formula	symmetry	system	method	remark	result
amorphous SiO2 with 4.1 OH per nm²	-	inhibitor layer of CF3C2H4SH (bound by CF3C2H4SH + OH* → C3H4SF3* + H2O), 1.45 nm² cell	HSE06-D3(BJ)//r2SCAN+rVV10	r2SCAN+rVV10 missed its lab check on layers' densities and losses; one patch of a glass that a learned potential made; the full layer is unfavourable at 200 °C and 100 Pa; the slab has a lower form; this layer may not form	saturation coverage, until sites run out or further molecules gain over 0.6 eV less than the first 3.4 molecules per nm²
Si (silicon)	-	C_Si-C_i complex, charge 0, D2d symmetry, atom: the other of the defect's two C, with 1 C and 2 Si as neighbours	DFT-r2SCAN	the ground state's spin is unsure	highest single-atom vibrational wavenumber with all other atoms frozen 870 cm^-1; Einstein wavenumber along the intermediate principal axis (all other atoms fixed) 681 cm^-1; ν̃_E (softest axis, all other atoms fixed) 354 cm^-1
Cu (copper)	Fm-3m, #225	B step (close-packed, with a triangular microfacet) on the (111) surface, unreconstructed monolayer-high step modeled by a (221) vicinal slab with 7.3 Å terraces, site-averaged over Cu having 9 neighbors within a radius of 3.03 Å	DFT-PBEsol	-	outward displacement from the bulk position normal to the vicinal surface -0.03 Å; mean bond strain with respect to the bulk crystal -0.7 %; centre of gravity of the occupied d states referenced to the Fermi energy -2.58 eV
W(110) (clean surface)	-	bis(ethylcyclopentadienyl)ruthenium adsorbed on a full inhibitor layer of (dimethylamino)trimethylsilane (bound by SiMe3(NMe2) → SiC5H14N* + ½ H2; 2.0 per nm²), lateral cell area: 1.48 nm²	transition-state theory on r2SCAN+rVV10	not checked against measurements; with estimated vibrations	k_B T² d ln k_des/dT for molecular desorption at 250 °C 0.54 eV; log₁₀ of the Arrhenius prefactor for desorption of the intact molecule, in s⁻¹, at 250 °C 18.2; log10 of the molecular desorption rate constant in s⁻¹ at 150 °C 11.8; log10 of the molecular desorption rate constant in s⁻¹ at 250 °C 13.0
loss of one I atom from adsorbed SiI3CH2CHCH2 to the Ni/Si-terminated NiSi(111) surface, leaving SiI2CH2CHCH2* and I*	-	-	r2SCAN+rVV10//rev-vdW-DF2	the same calculation in rev-vdW-DF2 missed its lab check	intrinsic activation energy of the surface step, from the adsorbed reactant 0.35 eV; saddle-point energy with respect to the gaseous reactant -1.79 eV
low-density a-InGaZnO4 (ρ = 4.75 g/cm³)	-	In atom (bonded to 6 O; 3.78 Å from the defect) at an O vacancy holding one H (charge +1; as H on metal; the missing O was bonded to 2 Ga and 1 Zn; nearest metals Ga at 1.7 Å, Ga at 1.9 Å, Zn at 2.3 Å, Ga at 3.6 Å and In at 3.8 Å)	DFT-r2SCAN	such values missed their lab check, which had only other elements; a learned potential made the glass	¹¹⁵In NQCC (C_Q) -91 MHz; quadrupolar asymmetry 0.56
half-Heusler MgNiSb	F-43m	r2SCAN structure	LAK	-	ballistic conductance per unit area across the (001) plane 0.704 ×10¹⁵ S/m²; ballistic conductance per unit area across the (110) plane 0.694 ×10¹⁵ S/m²; ballistic conductance per unit area across the (111) plane 0.737 ×10¹⁵ S/m²
amorphous ternary oxide containing indium and gallium in a mole ratio of 3 to 1	-	In atom (bonded to 6 O at 2.14 to 2.29 Å), defect-free quenched configuration #3	LAK on r2SCAN geometries	such values missed their lab check, which had only other elements; a learned potential made the glass	¹¹⁵In NQCC (C_Q) -170 MHz
Cu8BaP4	I4/m, #87	DFT-r2SCAN optimised crystal structure	DFT-HSE06	-	ballistic conductance per unit area across the (001) plane 0.483 ×10¹⁵ S/m²; ballistic conductance per unit area across the (100) plane 0.251 ×10¹⁵ S/m²; ballistic conductance per unit area across the (110) plane 0.255 ×10¹⁵ S/m²; ballistic conductance per unit area across the (101) plane 0.466 ×10¹⁵ S/m²; ballistic conductance per unit area across the (111) plane 0.452 ×10¹⁵ S/m²
Pb2ZrTiO6 (PZT 50/50)	R3m, #160	As_O, 9b site bonded to 1 Zr, 1 Ti and 1 Pb, average bond length 2.19 Å	r2SCAN with HSE06 band edges	the host's gap is unsure; this method missed its lab check	trap level E_t − E_v (3+/−) 2.13 eV; trap depth E_c − E_t (3+/−) 1.74 eV
amorphous Al2O3 film on amorphous In3GaZn2O8	-	Al atom (bonded to 4 O at 1.74 to 1.85 Å; 2.4 Å from the defect's centre; 5.0 Å into the amorphous Al2O3 from the interface) at an O vacancy with added N (charge 0; spin moment 1 μB; 5.3 Å into the amorphous Al2O3 from the interface) in a stack	HSE06 ΔSCF	atoms' shifts narrowly missed their lab check; one small model of the interface; the mean of any spin-split line; the frozen core made Al's shifts 12% off in test molecules	change in the same atom's Al 2p binding energy on introducing the defect 0.08 eV
FeAl	Pm-3m	(100) surface, 17.0 Å slab, cut between atomic planes 1.42 Å apart, with Fe outermost on one side and Al on the other, reconstructed in a cell of 2.84 × 5.68 Å, on the side cut with Al outermost, for the outermost Al atom	DFT-r2SCAN	a lower, probably false magnetic state was set aside	QTAIM atomic charge 1.52 e; minimum Al-Fe distance 2.345 Å
bond-breaking step MoO2Cl2* → MoO2Cl* + chlorine adatom on molybdenum (110) with a preadsorbed C2H5 density of 3.6 nm⁻²	-	simulation cell of 1.12 nm² in the surface plane	harmonic transition-state theory on optB88-vdW//rev-vdW-DF2	the same calculation in rev-vdW-DF2 missed its lab check on clean surfaces' barriers; it may split as it lands; no saddle, and the path may rise further; may be too fast, as any rise to the separated fragments isn't counted	log10 k_fwd (s⁻¹) at 200 °C 11.3; log10 k_fwd (s⁻¹) at 300 °C 11.6; log10 k_fwd (s⁻¹) at 400 °C 11.8
unsupported 6-cation-layer (010) slab cleaved from ferroelectric o-HfO2 (Pca21)	-	polar along c, peroxide formed by adding 1 O to each face of the 26 Å² cell	r2SCAN+rVV10	not checked against measurements	surface energy γ (mean of both faces, relative to the crystal and free O2 at 0 K) 2.3 J/m²; energy with respect to the bulk monoclinic (P21/c) phase and isolated O2 at 0 K 686.3 meV per cation; polymorph energy of the bulk from which the slab was cut, measured from the monoclinic (P21/c) bulk 44.8 meV per cation; energy change on O2 uptake by the bare film to form peroxide, per oxygen atom added (negative if favored) 0.021 eV; abs(E_vac(top face) − E_vac(bottom face)) 0.00 eV; Δ(E_vac − E_VBM) relative to the bare film (bulk VBM, mean of the two faces) -0.03 eV
the aqueous equilibrium [WO2(C6H4O2)(OH)(H2O)]⁻ ⇌ [WO3(C6H4O2)(H2O)]²⁻ + H⁺	-	ligand, in any protonation state: catecholate	PBE0-D3(BJ)/SMD//B3LYP-D4 with no outer waters and a literature proton hydration energy	the same calculation in ωB97M-V/SMD missed its lab check; the method's mean absolute error on like measurements is 4.1 log units	pKa value at 25 °C 12.4
TiN(100) (clean surface)	-	reaction [CH3O]* + Ru(dmbd)(CO)3 → [CH3O]Ru(dmbd)(CO)2* + CO (Ru(dmbd)(CO)3 = tricarbonyl(2,3-dimethylbutadiene)ruthenium) at a full inhibitor layer of trimethoxy(propyl)silane (bound by Si(nPr)(OMe)3 → SiC5H13O2* + CH3O*; 1.7 per nm²), at a gas pressure of 10 Pa, in a 1.78 nm² simulation cell	transition-state theory on rev-vdW-DF2//r2SCAN+rVV10	not checked against measurements; its electronic state is in doubt; with estimated vibrations	Arrhenius activation energy at 250 °C, relative to the adsorbed state 2.55 eV; log10 of the first-order rate constant for reaction of the adsorbed species, in s⁻¹, at 250 °C -12.8